Calculated properties

When the reaction B-C + CH3OH → B-OCH3 + H-C of one molecule with one B-C bond in a-SiBCN containing 8 at.% H (Si$_{28}$B$_{24}$N$_{54}$C$_8$H$_{10}$ cell) (at one 1.42 Å bond picked for a low product, with the attacked B bonded to 1 N and 1 C, and the leaving C to 1 B and 2 Si at angles of 117° and 125° to the bond, in the product) is calculated with r2SCAN+rVV10 (remark: the glass is a bond-switching model; the molecule splits at another bond first; the attacked bond doesn't fully break), the Bader charge of the attacked B is 2.24 e, the Bader charge of the leaving C is -2.04 e, the Bader charge of the molecule's O is -1.39 e and the Bader charge of the transferred H is 0.06 e.
We ran HSE06 hybrid DFT on near-interface O interstitial in HfO$_2$/Si(001) (7.8 Å into the Si from interface 2, the lower (001) face of Si against HfO2, bonded to 2 Si at charge 0) (remark: one site in one model; shallow levels aren't counted) and found that its stable charge across the gap of Si is 0.00 e.
When an O atom (bonded to 3 Ga; 3.62 Å from the defect) at an O vacancy (charge 0; the missing O was bonded to 2 Ga and 1 Zn; nearest metals Ga at 1.3 Å, Zn at 1.8 Å, Ga at 2.4 Å, Ga at 2.9 Å and Zn at 3.5 Å) in amorphous Ga-Zn-O with Ga:Zn = 5:1 is calculated with HSE06 on r2SCAN geometries (remark: such values missed their lab check; a learned potential made the glass), the quadrupole coupling C_Q of ¹⁷O is 4.73 MHz.
We ran DD-r2SCAN on F on O's site next to In on Hf's site in monoclinic HfO2 [P21/c] (on the O site with 3 Hf neighbours at a mean 2.08 Å, net spin 1 μB at charge -1 and 0 μB at charge -2) (remark: one charge is never the lowest (negative U); it has rearranged away from the named sites; one vibration describes it poorly; the host also self-traps holes; such values missed their lab check) and found that its emission width at 0 K (hole capture at charge -2) is 0.45 eV.
When the reaction Al(EtCp)(CH3)2* → Al(EtCp)(CH3)* + CH3* on Al/Ru-terminated RuAl(110) is calculated with rev-vdW-DF2 (remark: this method puts whole depositions too far uphill; an adsorbate's ring lies on the surface, and has nearly left its metal), the reaction energy (each species adsorbed separately) is -0.16 eV.
When the (7 7 -1) surface of Rh [Fm-3m] (unreconstructed, vicinal to (110)) is calculated with LDA on rescaled PBEsol geometries (remark: not checked against measurements), the work function is 5.03 eV.
When a surface Ti atom (bonded to 5 O, and to O of the adsorbate; 1.6 Å below the adsorbate-free surface's top heavy atom; one of 2 alike) beside intact adsorbed Si(nPr)(OMe)3 on anatase TiO$_2$(001) hydroxylated to 4.7 terminal OH groups/nm² (coverage 0.78 per nm²) is calculated with r2SCAN on r2SCAN+rVV10 geometries (remark: the real surface's full reconstruction is left out; less sure, as electrons probably drifted into a level that the hole pulls down), the Bader charge of Ti (with the core hole, counting its charge) is 2.12 e.
We ran DD-PBE0 on HSE06 geometries on the Co$_{i}$ defect in α-Al$_2$O$_3$ (charge +2, spin 3/2, about Ci symmetry, nucleus: Co with 6 O at 1.98 to 1.99 Å and 2 Al at 2.25 Å, part of the defect and with the most spin) (remark: transition-metal guests' couplings missed their lab check; the orbital term is left out, and may be large) and found that its isotropic ⁵⁹Co hyperfine coupling a is -175 MHz and its axial ⁵⁹Co hyperfine coupling b (A∥ = a + 2b) is -43.5 MHz.
We ran r2SCAN on r2SCAN+rVV10 geometries on an N atom (in C4H10N; bonded to 2 C, and to Si of the surface) of reacted Ta(NtBu)(NEt2)3 (split into C12H29N3Ta (on Si) and C4H10N (on Si)) on bare Si(100) in the p(2×2) buckled-dimer reconstruction (coverage 0.42 per nm²) (remark: other products may be lower) and found that its Bader charge of N (ground state) is -1.56 e, its Bader charge of N (with the core hole, counting its charge) is -1.35 e and its adsorbate's gain of Bader electrons with the core hole (which overstates the charge transfer) is 0.19.
We ran GGA-PBEsol on diffusion of the interstitial O along the coincidence interface of Al-terminated θ-CuAl2(001) with Ta-terminated WC-type TaN(0001) (matched at 3:15 surface cells, rotated by 15°, TaN strained by 0.1% and -3.7%) (remark: the same calculation in r2SCAN missed its lab check; an idealized interface) and found that its migration barrier (along [010]) is 1.79 eV, its migration barrier (along [-100]) is 1.79 eV, its migration barrier in the easiest direction minus the bulk's is 0.61 eV and its migration barrier in the easiest direction minus the bulk's, plus the segregation energy is -0.08 eV.
When a vacuum-separated ZrO$_2$ ($\bar{1}$11) slab containing 6 cation layers and constructed from the monoclinic structure (space group P21/c) (with 2 H2O taken up on each face, doped with 2 Gd for Zr and 1 O vacancy per 44 Å² cell, dopants in the second cation layer) is calculated with one-shot HSE06 on r2SCAN+rVV10 orbitals and geometries (remark: the same calculation in r2SCAN+rVV10 missed its lab check), the segregation energy from the film's middle (negative if favorable) is -0.252 eV per Gd.
When one impact of a neutral 25 eV H atom on clean TiN(100) (incident along the normal, aimed at a point 0.1 Å from the highest Ti atom, on a line that passes 0.10 Å from Ti 0.2 Å below the top and 0.10 Å from N 2.2 Å below the top, slab at 0 K, at the moment of the greatest force on the projectile) is calculated with RPBE on r2SCAN geometries (remark: not checked against measurements; the pseudopotentials make the closest collision's repulsion too high; one trajectory, not a mean; leaves out the loss to the electrons, which may be larger), the potential energy (relative to the slab at rest and the projectile far away) is 24.57 eV.
We ran HSE06 hybrid DFT on a Ga vacancy near the interface of a HfO$_2$ layer on a GaN(0001) substrate (3.5 Å into the GaN from interface 1, the Ga face, (0001), of GaN against HfO2, at a site bonded to 4 N, Fermi level at the VBM of GaN, against α-Ga) (remark: one site in one model; a hybrid's energy for a metal is a doubtful reference; not checked against measurements) and found that its formation energy (charge -1) is 8.44 eV, its formation energy (charge -2) is 9.96 eV and its formation energy (charge -3) is 11.96 eV.
We ran B3LYP-D4/C-PCM on the second transition state in the aqueous cleavage of the Si-O bond of SiF-O at a corner of the prism Si6O9, on the edge between its two triangles, whose other corners bear H (a cluster model of SiO2) by HF with H3O⁺ (3 further explicit waters, etchant at 1 mol/L, its parts already together, associative path; at this point: Si-O breaks and H transfer) and found that its Si-O distance (bond to the leaving group) is 2.156 Å and its magnitude of the imaginary frequency is 95 cm-1.
We ran harmonic transition-state theory on optB88-vdW//rev-vdW-DF2 on the reaction MoH2Cp2* → MoH2(cyclo[CCHCHCHCH])(Cp)* + H* on Mo(321) precovered with 6.6 CO per nm² (1.67 nm² cell) (remark: the same calculation in rev-vdW-DF2 missed its lab check on clean surfaces' barriers; an adsorbate's ring lies on the surface, and has nearly left its metal; the barrier may be too low, as DFT didn't follow the whole path; DFT didn't follow the whole path; may be too fast, as any rise to the separated fragments isn't counted) and found that its log10 of the forward rate constant in s⁻¹ (200 °C) is 5.9, its log10 of the forward rate constant in s⁻¹ (300 °C) is 7.2 and its log10 of the forward rate constant in s⁻¹ (400 °C) is 8.0.
We ran LC-ωPBE-D3(BJ)/SMD//B3LYP-D4 on the aqueous cleavage of the Ge-Ge bond of Ge(OH)2-Ge on an edge of a ten-atom cage cut from germanium and capped with H, as on a (100) face (a cluster model of germanium) by water (3 further explicit waters, in pure water, direct path with no adduct) (remark: this method missed its lab check; no saddle was found, so a constrained structure stands in for it) and found that its Gibbs energy of the first transition state relative to the separated reactants (Ge-O forms and Ge-Ge breaks, 25 °C) is 153.7 kJ/mol.